Computed values

Within PET-OMat-S (machine-learned potential), Nb₃C₂ (P4/mbm, No. 127) is found to have a formation energy of -0.17 eV/atom. Within HSE06, ZnGa2Te2Se2 (C2) is found to have a formation energy of -0.62 eV/atom. In₇As₂Sb₅ (R3m, No. 160) was studied in PBEsol, where its formation energy equals -0.09 eV/atom. Within LDA, Zn₂RuGa₃ (R3̄m, No. 166) is found to have a formation energy of -0.03 eV/atom. SrMgCu₂Ge₂ (P3̄m1, No. 164) was studied in r²SCAN, where its formation energy equals -0.37 eV/atom. TaVSi (Imma) was studied in MACE-MPA-0 (machine-learned potential), where its formation energy equals -0.48 eV/atom. Al₃TiRh₄ (P4/mmm, No. 123) was studied in PET-OMat-S (machine-learned potential), where its formation energy equals -1.03 eV/atom. Within SOGGA, RbHgScF₆ (P312, No. 149) (remark: doubtful: it includes the strain energy of another functional's geometry) is found to have a formation energy of -2.82 eV/atom.